Simulation summary

Q: What does DFT (LDA) give for an anatase TiO2 supercell of 12 formula units with 2 Zn and 4 Sb substituting for Ti (lowest arrangement found, stress-free, space group Cc, the ideal anatase cell's axes a ≤ b) (remark: not checked against measurements)?
A: The lattice constant a is 3.812 Å, the lattice constant b is 3.826 Å, the lattice constant c is 9.753 Å and the volume per formula unit is 35.56 Å³.

Q: What does DFT-PBEsol give for ZnO, layered hexagonal, buckling suppressed by constraint, Be dopant on 8.33% of cation sites (on a wurtzite-phase (0001) template at 0% epitaxial strain, single quasirandom Zn44Be4O48 supercell) (remark: not checked against measurements)?
A: The lattice constant a is 3.182 Å and the lattice constant c is 4.992 Å.

Task: estimate the DFT (LDA) result for Si/C co-substituted zinc-blende AlN with cation-site Si and anion-site C fractions of 4.17% and 4.17% respectively (zero stress, one Al46Si2C2N46 special quasirandom structure (SQS)) (remark: not checked against measurements).
Answer: lattice constant a 4.343 Å

Q: What does DFT-PBEsol give for Be/O co-substituted zinc-blende Al0.75Sc0.25N with cation-site Be and anion-site O fractions of 2.08% and 2.08% respectively (zero stress, one Al35Sc12BeN47O special quasirandom structure (SQS)) (remark: not checked against measurements)?
A: The lattice constant a is 4.487 Å.

Task: estimate the DFT (LDA) result for AlN in the flat-layer P6_3/mmc-type hexagonal structure (planarity imposed), with Zn on 8.33% and Hf on 8.33% of cation sites (on a wurtzite-phase (0001) template at +1% epitaxial strain, single quasirandom Al40Zn4Hf4N48 supercell) (remark: not checked against measurements).
Answer: lattice constant a 3.175 Å and lattice constant c 4.420 Å

Q: What does DFT (r2SCAN) give for BeO, layered hexagonal, buckling suppressed by constraint, Mg dopant on 8.33% of cation sites (zero stress, one Be44Mg4O48 special quasirandom structure (SQS)) (remark: not checked against measurements)?
A: The lattice constant a is 2.739 Å and the lattice constant c is 5.132 Å.

Task: estimate the r2SCAN+rVV10 result for Mg-doped rock-salt CaO (1 Mg replacing Ca in 16 formula units) (σ = 0, SG Im-3m, axes labelled so that apc ≤ bpc ≤ cpc) (remark: not checked against measurements).
Answer: lattice constant a 4.747 Å, lattice constant b 4.747 Å, lattice constant c 4.747 Å and volume per formula unit 26.74 Å³

Q: What does DFT (r2SCAN) give for AlN in the flat-layer P6_3/mmc-type hexagonal structure (planarity imposed), with Ga on 12.5% and La on 12.5% of cation sites (zero stress, one Al36Ga6La6N48 special quasirandom structure (SQS)) (remark: not checked against measurements)?
A: The lattice constant a is 3.400 Å and the lattice constant c is 4.533 Å.

Q: What does DFT-PBEsol give for ZnO in the flat-layer P6_3/mmc-type hexagonal structure (planarity imposed), with Li on 8.33% and Al on 8.33% of cation sites (zero stress, one Zn40Li4Al4O48 special quasirandom structure (SQS)) (remark: not checked against measurements)?
A: The lattice constant a is 3.391 Å and the lattice constant c is 4.420 Å.

Q: What does r2SCAN+rVV10 give for polar orthorhombic (Pca21) HfO2 with Tm on 6.25% of the cation sites and compensating vacancies on 1.56% of the O sites (zero stress, one Hf30Tm2O63 special quasirandom structure (SQS)) (remark: not checked against measurements)?
A: The lattice constant a is 5.242 Å, the lattice constant b is 5.031 Å and the lattice constant c is 5.070 Å.

Q: What does DFT-PBEsol give for GaN in the NaCl (B1) structure containing 8.33% beryllium and 8.33% silicon on the metal sites (zero stress, one Ga40Be4Si4N48 special quasirandom structure (SQS)) (remark: not checked against measurements)?
A: The lattice constant a is 4.189 Å.

Task: estimate the r2SCAN+rVV10 result for zinc blende ZnO with Si on 4.17% of the cation sites and compensating vacancies on 4.17% of the cation sites (stress-free, one quasi-random Zn44Si2O48 cell) (remark: not checked against measurements).
Answer: lattice constant a 4.523 Å

Q: What does DFT-PBEsol give for ZnO in the NaCl (B1) structure containing 8.33% sodium and 8.33% indium on the metal sites (zero stress, one Zn40Na4In4O48 special quasirandom structure (SQS)) (remark: not checked against measurements)?
A: The lattice constant a is 4.321 Å.

Q: What does r2SCAN+rVV10 give for cubic (B1) AlN with 2.08% cation-site Si and 2.08% anion-site C substitution (zero stress, one Al47SiCN47 special quasirandom structure (SQS)) (remark: not checked against measurements)?
A: The lattice constant a is 4.035 Å.

Q: What does DFT (LDA) give for AlN:Hf with compensating cation vacancies, layered hexagonal with the layers fixed flat, cation-site fractions 6.25% Hf and 2.08% vacant (on a wurtzite-phase (0001) template at +2% epitaxial strain, single quasirandom Al44Hf3N48 supercell) (remark: not checked against measurements)?
A: The lattice constant a is 3.185 Å and the lattice constant c is 4.326 Å.

Task: estimate the DFT-PBEsol result for polar Pca2₁ HfO2 with cation-site fractions of 6.25% Sr and 12.5% Nb (zero stress, one Hf26Nb4Sr2O64 special quasirandom structure (SQS)) (remark: not checked against measurements).
Answer: lattice constant a 5.244 Å, lattice constant b 5.032 Å and lattice constant c 5.086 Å